First-principles data

## ordered HgTe₀.₅S₀.₅ (Fmmm)
GGA-PBEsol results
density of states within about 0.2 eV of the Fermi level: 0.462 states/eV per atom